{"formula": "Re2CoGaGe4", "sg": "Pnn2", "xc": "PBEsol", "net magnetization [Bohr magnetons per atom]": 0.00}
{"formula": "Cs2Cd7SnSe10", "sg": "C2/c", "xc": "r2SCAN+rVV10", "net magnetization [Bohr magnetons per atom]": 0.00}